Mg3 Se1 Te2 (Imm2), (010) plane strained biaxially by +2.25% | LAK | calculated E_g (direct) 2.928 eV
PbSnSSe (R3m) | DFT-PBEsol | a-axis length 4.189 Å | cell length c 20.52 Å | density 6.981 g/cm^3 | mean nearest-neighbour (NN) spacing 2.925 Å | min. Sn–1NN distance 2.886 Å | longest center-to-vertex distance in the Sn coordination polyhedron 2.969 Å
In1 Li1 Te2 (R-3m) | DFT-PBEsol | cell volume per atom 26 Å³ per atom
Hf2 O6 Sr1 Zn1 (P4/mmm) | DFT-PBEsol | calculated E_g (direct) 0.535 eV
Ge3 Sn4 Ta1 (P3m1) | DFT (LDA) | electronic DOS in a window of about ±0.2 eV centered on the Fermi energy 0.578 states/eV per atom
Al4As3Sb (Amm2), on the lattice of Ga4As3Sb | GFN1-xTB (tight binding) | bulk modulus K 36 GPa
Al1 Ga1 P2 (P3m1), uniaxial [0001] strain of +1% | GLLB-SC | harmonic mean of the directional hole effective masses 0.358 mₑ
P1 Ta1 (P-6m2) | DFT-PBE | density 11.05 g/cm^3 | mean nearest-neighbour (NN) spacing 2.541 Å | a-axis length 3.320 Å | cell length c 3.336 Å | average nearest-neighbor distance at the 6-coordinate Ta site 2.541 Å; vs experiment: P1 Ta1 (I41md): density 11.1 g/cm³ (given as specific gravity)
Al1 As2 Ga1 (P3m1) | DFT-PBE (remark: doubtful) | one-third of the trace of the high-frequency dielectric tensor 11.94 | static refractive index n(0) averaged over directions 3.456
39R-SiC (R3m) | DFT-PBEsol | CBM effective mass 0.47 mₑ; vs experiment: SiC (phase not stated): electron mass 0.6 m_e
In4 N6 Sc1 Y1 (Cm) | PET-OMAD-S (machine-learned potential) (remark: without LO-TO splitting) | highest phonon wavenumber at q = 0 (without LO–TO splitting) 570 cm-1
Mo1 Nb1 Ta1 W5 (R3m), (0001) plane strained biaxially by +0.8% | SevenNet-l3i5 (machine-learned potential) | elastic strain energy 2.122 meV atom⁻¹ | direction-averaged in-plane stress σ_ip (positive for tension) 2.576 GPa
O9 Pb3 Sn1 Ti2 (P4/mmm) | DFT-PBE | CBM effective mass 0.74 mₑ
Co1 Mn1 N1 (Pnma) | DFT-PBEsol | density 8.097 g/cm^3 | mean nearest-neighbour (NN) spacing 1.971 Å | a-axis length 5.864 Å | b 2.615 Å | cell length c 6.840 Å | average nearest-neighbor distance at the 9-coordinate N site 2.143 Å
Ge1 S1, free-standing 2D crystal | DFT-PBE | calculated E_g (direct) 1.879 eV
Fe3 N1 Ti1 (Pm-3m) | rSCAN (remark: doubtful) | magnetic moment per atom 1.0 μB per atom